Calculations on Ta3Os (P4/mmm) (spin-orbit: if heavy) with Ziman's formula (on r2SCAN's electron-phonon coupling, with PBEsol's spin-orbit correction) yield a rise of the phonon-limited resistivity with temperature at 300 K in r2SCAN, with any correction for spin-orbit coupling of 0.362 % per K. With Ziman's formula (on r2SCAN's electron-phonon coupling, with PBEsol's spin-orbit correction), we obtain for HfAs (R3m) (spin-orbit: if heavy) a rise of the phonon-limited resistivity with temperature at 300 K in r2SCAN, with any correction for spin-orbit coupling of 0.355 % per K. Calculations on TiAl3-type TaPt3 (spin-orbit: if heavy) with Ziman's formula (on r2SCAN's electron-phonon coupling, with PBEsol's spin-orbit correction) yield a rise of the phonon-limited resistivity with temperature at 300 K in r2SCAN, with any correction for spin-orbit coupling of 0.352 % per K. With Ziman's formula (on r2SCAN's electron-phonon coupling, with PBEsol's spin-orbit correction), we obtain for ScTaB4 (Immm) (spin-orbit: if heavy) a rise of the phonon-limited resistivity with temperature at 300 K in r2SCAN, with any correction for spin-orbit coupling of 0.500 % per K. With Ziman's formula (on r2SCAN's electron-phonon coupling, with PBEsol's spin-orbit correction), we obtain for Sc5Sb4Se (I4/m) (spin-orbit: if heavy) a rise of the phonon-limited resistivity with temperature at 300 K in r2SCAN, with any correction for spin-orbit coupling of 0.370 % per K. With Ziman's formula (on r2SCAN's electron-phonon coupling, with PBEsol's spin-orbit correction), we obtain for ScHf2B2N2 (R-3m) (spin-orbit: if heavy) a rise of the phonon-limited resistivity with temperature at 300 K in r2SCAN, with any correction for spin-orbit coupling of 0.478 % per K. Calculations on Ta2ZnAl5 (P4/mmm) (spin-orbit: if heavy) with Ziman's formula (on r2SCAN's electron-phonon coupling, with PBEsol's spin-orbit correction) yield a rise of the phonon-limited resistivity with temperature at 300 K in r2SCAN, with any correction for spin-orbit coupling of 0.391 % per K. Calculations on TiW7 (P4/mmm) with Ziman's formula (on r2SCAN's electron-phonon coupling, with PBEsol's spin-orbit correction) yield a rise of the phonon-limited resistivity with temperature at 300 K in r2SCAN, with any correction for spin-orbit coupling of 0.377 % per K.